Simulation summary

Formula	Space group	Functional	Result
Cl₁₀Mo₆S₁₄Zn	#160	r²SCAN+D4	crystallographic density Dx 3.04 g/cc; signed distance to the hull of all other phases (positive above) 15 meV/atom
NbO₆Rb₂Ta	#99	r2SCAN	magnetic moment 0.00 μ_B/atom
Rb12Cu4ZnNb6Te24	C2	r²SCAN+rVV10	B0 16 GPa
BeAl2SiO6	P21/c	r²SCAN+rVV10	B0 219 GPa
MgNi	#63	r2SCAN	B0 88 GPa
GdNaO₁₆Sn₁₂Sr₂	#6	r2SCAN	V/N 18.5 Å3/atom
GaN₃Sr₃	#176	r²SCAN+rVV10	G 43 GPa; Young's modulus (Y) 107 GPa
BiHf₁₇O₄₈Sn₆	#3	HSE06	calculated bandgap energy 1.80 eV
Al₂As₄KS₁₀Tl	#1	HSE06	calculated bandgap energy 2.56 eV
As₂Cs₆SeZn	#166	HSE06	calculated smallest direct band-gap energy Eg,dir 1.91 eV; calculated Eg (with SOC) 1.53 eV
Hf₈N₁₂Pb₆Sc₇	#162	r2SCAN	crystallographic density Dx 9.99 g/cc; signed distance to the hull of all other phases (positive above) 58 meV/atom; cohesive energy per atom 6.18 eV/atom; electronic DOS g(EF) 0.21 per eV per atom
Y2Sn3Te6	C2/m	HSE06	calculated bandgap energy 1.11 eV